Simulation summary

adsorbed cyclo-CCHCH(O)CHCHCH on the (211) surface of iridium
functional: rev-vdW-DF2
shortest bond from adsorbate O to surface Ir: 1.96 Å
shortest bond from adsorbate C to surface Ir: 2.11 Å
O-C bond length within the adsorbate: 1.43 Å
longest C-C bond length within the adsorbate: 1.54 Å